Computed values

O interstitial solute at the 64° (8 -9 1 12)/(3 2 -5 -18) asymmetric GB in hcp-Ru, MLIP stability rank 1/159 (rank 1 most stable), solute coverage 0.8 atoms/nm² by PBEsol (remark: not checked against measurements) -> ΔE$_{seg}$ (reference: solute at its most stable site in bulk Ru, negative = favourable) -2.87 eV